[r2SCAN] amorphous InGaZnO4, O atom (bonded to 1 In, 1 Ga and 1 Zn; 2.98 Å from the defect) at an O vacancy holding one H (charge +1; as H on metal; the missing O was bonded to 1 In, 1 Ga and 1 Zn; nearest metals Zn at 2.0 Å, Ga at 2.0 Å, In at 2.5 Å, Ga at 2.7 Å and Ga at 3.1 Å) (remark: not checked against measurements; a learned potential made the glass; without the cell's charged background, about 0.2 eV higher per unit of positive charge; with the core hole its sign may differ): initial-state O 1s binding-energy shift (relative to its element's mean in the defect-free film) = -0.16 eV, initial-state O 1s binding-energy shift (relative to the same atom without the defect) = 0.12 eV